## PrScO3 (praseodymium scandate) (space group Pnma), 300 K
DFT (r2SCAN) results
lattice thermal conductivity along the a axis within a single 100 nm grain: 3.1 W/(m·K)
κL ∥ b (within one 100 nm grain): 3.4 W/(m·K)
κL ∥ c (within one 100 nm grain): 3.4 W/(m·K)

## Li2ZrTeO6 (space group R3), conduction electrons
r2SCAN+SOC results
peak τ-scaled power factor σS²/τ at 300 K: 12 ×10¹⁰ W/(m K² s)
peak τ-scaled power factor σS²/τ at 600 K: 32 ×10¹⁰ W/(m K² s)
peak τ-scaled power factor σS²/τ at 900 K: 53 ×10¹⁰ W/(m K² s)

## K5Hf2F13 (space group C2/m)
DFT (r2SCAN) results
phonon cut-off frequency ν_max: 558 cm-1
highest long-wavelength LO phonon frequency ωLO: 557 cm-1
phonon band centre: 236 cm-1
TD derived from the average phonon frequency: 453 K
widest gap in the phonon density of states: 30 cm-1
zero-point energy: 43.9 meV atom⁻¹

## YBiTe3 (space group R3m)
r2SCAN+rVV10 results
mean Y on-site force constant: 103 N/m
mean Bi on-site force constant: 80 N/m
mean Te on-site force constant: 77 N/m